Simulation summary

KLu2FeO6 (R-3)
functional: hybrid DFT (HSE06)
net magnetic moment: 0.3 μB/atom

Heusler Co2GeMn, under an applied pressure of 5 GPa
functional: hybrid DFT (HSE06)
net magnetic moment: 1.3 μB/atom
observed: Co2GeMn (Fm-3m) at ambient pressure: saturation moment per atom 1.27 μB (magnetisation measurement)

Mn3Si (trimanganese silicide) (P4/mmm, tetragonal)
functional: r2SCAN+SOC
net magnetic moment: 0.0 μB/atom

GeO6Ru2 (P-31m, trigonal)
functional: WC
net magnetic moment: 0.2 μB/atom